Cd3 Se4 Sn1 (space group I-42m); mBEEF; hole effective mass (harmonic mean over directions) 0.852 m0
Al1 As3 Ga1 In1 (space group Cc); DFT (LDA); hole effective mass (harmonic mean over directions) 0.108 m0
O6 Pb1 Pt1 W1 (space group P312); mBJ (remark: doubtful); hole effective mass (harmonic mean over directions) 2.056 m0
RbCsMgBr2Cl2 (space group I4mm); DFT-PBEsol; hole effective mass (harmonic mean over directions) 1.786 m0; shear modulus (VRH average) 8.89 GPa; E_VRH 23.11 GPa; elastic stiffness constant C11 39.42 GPa; elastic stiffness constant C12 14.09 GPa; elastic stiffness constant C13 9.09 GPa